Formula; Space group; Functional; Remark; Result
Ta3Co2Ir9Cd4; Cmmm; r²SCAN; -; "shear modulus 78 GPa; Young's modulus 204 GPa"
Fe₂Pd₅ (113̄) surface; C2/c; r²SCAN; -; surface energy 1.7 J/m²
CsHf₈N₁₁; P3̄m1; r²SCAN; -; formation energy -1.5 eV per atom
AlTiTe3Cl; P2/m; r²SCAN+D4; -; "density 4.56 g/cm³; energy above competing phases 26 meV/atom; states at Fermi level 0.19 per eV per atom"
S₃Se₄TeZn₈; P3m1; HSE; -; theoretical band gap 1.3 eV
C₂HgV₄; P3̄m1; r²SCAN; -; volume 12 Å³ per atom
K2Ti5O10; Cmcm; SCAN; the magnetic order is undecided; "largest atomic moment 0.39 μB; magnetisation 0.10 T; size of the spin polarisation at Fermi level 99 %; lead of parallel spins over the best other order 0.0 meV per magnetic atom"
O₅TiTm₂; C2/c; HSE; 4f levels left out; theoretical least direct gap 6.05 eV